Computed values

Formula  Case  Functional  Remark  Result
free sheet of graphene  one impact of a neutral 50 eV Ar atom, incident along the normal, on a line that passes 1.10 Å from C at the top and 1.11 Å from C at the top, slab at 0 K  r2SCAN molecular dynamics  one trajectory, not a mean  greatest depth of the Ar (below the host's highest atom, negative above it) 0.77 Å; closest approach of the projectile to any C atom 1.59 Å; greatest recoil energy of any of the slab's C atoms 4.73 eV
clean MgO(100)  one impact of a neutral 25 eV Ar atom, incident along the normal, on a line that passes 0.62 Å from O at the top and 1.48 Å from Mg at the top, slab at 0 K  r2SCAN molecular dynamics  one trajectory, not a mean  greatest depth of the Ar (below the host's highest atom, negative above it) -0.29 Å; closest approach of the projectile to any Mg atom 1.79 Å; closest approach of the projectile to any O atom 1.69 Å
clean amorphous Al2O3 surface  one impact of a neutral 35 eV Ar atom, normal incidence, impact line 0.79 Å from an O atom 0.6 Å below the top and 0.88 Å from an Al atom 1.2 Å below the top, slab at 0 K  r2SCAN molecular dynamics  one trajectory, not a mean; a learned potential made the glass  greatest depth of the Ar (below the host's highest atom, negative above it) 0.26 Å; closest approach of the projectile to any Al atom 1.54 Å; closest approach of the projectile to any O atom 1.63 Å; greatest recoil energy of any of the slab's Al atoms 10.53 eV; greatest recoil energy of any of the slab's O atoms 7.85 eV
β-Si3N4(0001) with 6.0 NH2 and 6.0 NH per nm² and a NH2-for-F exchange density of 4.0 nm⁻²  one impact of a neutral 25 eV Ar atom, normal incidence, impact line 1.43 Å from a F atom 0.2 Å below the top and 1.64 Å from a H atom 0.8 Å below the top, slab at 0 K  r2SCAN molecular dynamics  one trajectory, not a mean  greatest depth of the Ar (below the host's highest atom, negative above it) 0.52 Å; closest approach of the projectile to any F atom 1.84 Å; closest approach of the projectile to any H atom 1.88 Å; closest approach of the projectile to any N atom 1.80 Å; closest approach of the projectile to any Si atom 1.82 Å; greatest recoil energy of any of the slab's Si atoms 2.92 eV
fluorinated m-HfO2(-111) slab with F coverage of 18.3 nm⁻²  one impact of a neutral 75 eV Ar atom, θ = 0°, impact point 0.1 Å from the topmost atom, F, trajectory 0.08 Å from F sitting 1.8 Å above the top and 0.69 Å from top-level Hf, T = 0 K  RPBE molecular dynamics  not checked against measurements; the slab relaxed to another structure in this functional; one trajectory, not a mean  greatest depth of the Ar (below the host's highest atom, negative above it) -1.20 Å; greatest recoil energy of any of the slab's atoms 44.91 eV
Si0.5Ge0.5(100)-(2×1):Cl surface with one Cl bonded to each dimer atom  one impact of a neutral 50 eV Ar atom, incident at 55° from the normal, on a line that passes 1.64 Å from Cl 2.0 Å above the top and 1.44 Å from Cl 1.9 Å above the top, slab at 0 K  r2SCAN molecular dynamics  one trajectory, not a mean  greatest depth of the Ar (below the host's highest atom, negative above it) -2.70 Å; closest approach of the projectile to any Cl atom 1.70 Å; closest approach of the projectile to any Ge atom 2.99 Å; closest approach of the projectile to any Si atom 2.85 Å; greatest recoil energy of any of the slab's Si atoms 0.81 eV; greatest recoil energy of any of the slab's Ge atoms 2.23 eV
clean (110) surface of molybdenum  one impact of a neutral 25 eV Ar atom, incidence: normal, aim offset: 0.1 Å from the highest Mo, impact parameters: 0.10 Å (Mo, top) and 1.47 Å (Mo, 2.1 Å below top), slab: 0 K  r2SCAN molecular dynamics  one trajectory, not a mean  greatest depth of the Ar (below the host's highest atom, negative above it) -1.40 Å; closest approach of the projectile to any Mo atom 1.52 Å; greatest recoil energy of any of the slab's Mo atoms 15.97 eV
initially bare Si(100), with buckled dimers (p(2×2)), after adding 13.5 F per nm²  one impact of a neutral 75 eV Ar atom, incident along the normal, aimed at a point 0.1 Å from the middle of the widest gap between the top atoms, on a line that passes 1.44 Å from F 0.5 Å below the top and 0.89 Å from Si 3.5 Å below the top, slab at 0 K  r2SCAN molecular dynamics  the slab is thin for this impact; one trajectory, not a mean  greatest depth of the Ar (below the host's highest atom, negative above it) 4.75 Å